DFT results

PBEsol + Kubo-Greenwood predicts that randomly placed S atoms on Al sites in RuAl (Pm-3m) (2.8 per 100 lattice sites, or 6% of the Al sites, atoms at rest, averaged over directions) (remark: not checked against measurements) has a residual resistivity ρ_0 of 9.2 uOhm cm and a concentration-normalised residual resistivity of the defects of 3.3 μΩ cm per % of sites.

LDA + Kubo-Greenwood on PBEsol geometries predicts that chemical (antisite) disorder in monoclinic AlCu (#12) (degree of long-range order η = 0.00, 1 for perfect order, 0 for a random alloy, no lattice vibrations, isotropic average) (remark: not checked against measurements; the lattice partly rebuilt itself on relaxing; a cell changed shape, which a film might not allow; not fully relaxed) has a residual resistivity ρ_0 of 54.6 uOhm cm.